First-principles data

* F on O's site in amorphous InGaZnO4 of low density (5.24 g/cm³), charge -1, as a fluoride ion, with two electrons trapped near it, with F bonded to Ga at 1.88 Å, Zn at 2.04 Å: DFT-r2SCAN (remark: a learned potential made the glass; in a larger cell the conduction band may take its electrons) highest defect-mode frequency in the harmonic, fixed-host approximation 426 cm^-1, Bader partial charge on that fluorine -0.79 e